Computed values

SmNiGe (Pnma), (101) surface plane, spin polarization neglected | r2SCAN | vacuum work function 2.8 eV
Th2SbN2 (I4/mmm), (103) surface | r2SCAN | vacuum work function 2.9 eV
Mg10Pd9Au2 (I4mm), (110) surface plane | r2SCAN | vacuum work function 4.1 eV
Ca2LaMg4Ge4 (Immm), (011) surface | r2SCAN | vacuum work function 2.4 eV